| Compound | System | Functional | Remark | ²H quadrupole coupling C_Q (eQV_zz/h) [MHz] | Asymmetry parameter of the nuclear quadrupole interaction |
|---|---|---|---|---|---|
| amorphous InGaZnO4 with a low mass density of 5.24 g cm⁻³ | H atom (of a hydroxyl; nearest O at 0.968 and 2.73 Å; its O has Zn at 1.97 Å (which has 4 O), In at 2.16 Å (3 O), In at 2.55 Å (6 O)) at interstitial H (charge -1; as a hydroxyl; nearest metals Zn at 2.4 Å, In at 2.6 Å, In at 3.0 Å, Ga at 3.2 Å and Ga at 3.2 Å) | HSE06 on r²SCAN geometries | such values missed their lab check, which had only other elements; a learned potential made the glass; metals trap two of the electrons, and in HSE06 such forms are almost never as stable as charge +1; includes a lasting rearrangement of the glass | 0.297 | 0.03 |